DFT results

Crystal, Case, Functional, Remark, Infrared intensity per cell for polarization perpendicular to the surface [km/mol]
clean Si(100)-p(2×2) with buckled dimers, "band of the antisymmetric C-H stretch of CH2 bonded to C and N (the lower in wavenumber of 2 such; one mode per cell) at the reacting site after the step Hf(NEtMe)4 → Hf(NEtMe)3* + NEtMe*, computational cell 1.2 nm² in area", r2SCAN+rVV10, "not checked against measurements; this method's intensities are noisy on Si and Ge, and weak ones by twofold or more; the product may have lower forms", 15